Pt₁₀Tl₂AsP (Pmmm, #47), -0.8% uniaxial strain along [100] by GGA-PBEsol → lattice constant a 3.957 Å, lattice constant b 7.125 Å, lattice constant c 8.015 Å, density 18.12 g/cm³, mean distance to the nearest neighbour 2.549 Å, shortest distance from Pt to its first shell of neighbours 2.426 Å